Computed values

Al4Se3S in P3m1; r²SCAN+D4 (remark: doubtful: it includes the strain energy of another functional's geometry); formation energy from the elements -0.87 eV per atom